Simulation summary

V_O–H pair near the orthorhombic Hf$_{0.5}$Zr$_{0.5}$O$_{2}$(100)/amorphous SiO$_{2}$ heterointerface, offset 3.0 Å from interface no. 1 toward the interior of the orthorhombic Hf$_{0.5}$Zr$_{0.5}$O$_{2}$; HSE06 hybrid DFT (remark: one site in one model; the passivant doesn't stay bonded at the defect; this method missed its lab check); Fermi contact coupling of 177Hf at the atom carrying the most spin, charge state +2 130.5 MHz